compound	case	theory	remark	Fermi level above the 4H-SiC VBM at which charge states 0 and -2 have equal formation energy [eV]
Al on Si's site with added H near the interface of nitrided SiO2 on 4H-SiC(11-20)	2.1 Å into the 4H-SiC from interface 1	HISS	one site in one model; one charge is only metastable; its depth differs with its charge; the same calculation in HSE06 missed its lab check	3.98